Q: What does PBEsol on HSE06 geometries give for Ge on Zr's site next to Si on Zr's site in monoclinic ZrO2 [P21/c] (charge +1, spin 1/2, about C1 symmetry, nucleus: Zr with 7 O at 2.04 to 2.29 Å, 2.19 Å from the atom with the most spin)?
A: The quadrupolar coupling constant of ⁹¹Zr is -29.9 MHz and the ∫(ρ↑ − ρ↓) dV over the atom's Voronoi cell is -0.001 electrons.

Q: What does DD-PBE0 on HSE06 geometries give for a Ta-for-Hf substitution paired with an O-site vacancy in HZO (HfZrO$_4$) [Pc] (polar orthorhombic phase, Hf and Zr in alternate (001) planes, charge 0, spin 1/2, on the O site with 2 Hf and 2 Zr at a mean 2.19 Å, about C1 symmetry, nucleus: Zr with 6 O at 2.07 to 2.21 Å, 3.32 Å from the atom with the most spin) (remark: not checked against measurements)?
A: The quadrupolar coupling constant of ⁹¹Zr is -40.5 MHz.